Calculated properties

amorphous B50Si29Zn14P7 oxide by r2SCAN+rVV10 (remark: a learned potential made the glass) → specific heat capacity in the harmonic approximation at 500 K 0.971 J/g·K, specific heat capacity in the harmonic approximation at 600 K 1.04 J/g·K
Ni0.67Ir0.22Al0.06P0.05 metallic glass by r2SCAN meta-GGA (remark: a learned potential made the glass) → mass density (ρ) 11.928 g/cm^3, mean coordination 12.013, mean bond length ⟨d⟩ 2.529 Å, energy of formation from the elements -0.018 eV/atom